When tetragonal LaSbTe [P4/nmm, #129] is calculated with PBEsol, the formation energy is -1.29 eV/atom.
When monoclinic InAlGa₄N₆ [Cm, #8] is calculated with PET-MAD-S 1.6 (machine-learned potential), the volume is 11.9 Å³/atom.
When a Si-for-As substitution (SiAs) in orthorhombic In₃P₂As [Imm2, #44] (11.1% Si) is calculated with r2SCAN, the lattice constant a is 4.212 Å, the lattice constant b is 12.67 Å, the lattice constant c is 5.981 Å, the mean distance from the doped site to its 4 nearest neighbours is 2.564 Å and the change in volume per atom is -0.113 %.
When orthorhombic ordered Hf₀.₅Zr₀.₅O₂ [Cmmm, #65] is calculated with PBEsol, the volume is 12.5 Å³/atom.